- orthorhombic ThCaBaO4 (Pmc2_1): r2SCAN net magnetization 0.0 μ_B/atom
- monoclinic TaLiSiO5 (Cc): r2SCAN bulk elastic modulus 121 GPa
- cubic Eu3AsCl3 (Pm-3m): r2SCAN+rVV10 D_calc 5.13 g/cm3, E_compound − E_competing phases 17 meV/atom, cohesive energy 4.36 eV atom⁻¹, density of states at the Fermi level 0.10 per eV per atom
- triclinic Al2Ag6Si2O9 (P1): r2SCAN net magnetization 0.0 μ_B/atom
- orthorhombic Ga2NiSc (Cmcm): PBE E_form -0.6 eV atom⁻¹
- RbPr2CuSe4 (Cmcm): PBE D_calc 5.31 g/cm3, E_compound − E_competing phases -17 meV/atom
- trigonal TaTiAcO6 (P-31c): HSE06 average volume per atom 14 A^3/atom
- monoclinic TaSe2Cl2 (C2/m): r2SCAN+rVV10 calculated E_gap 0.5 eV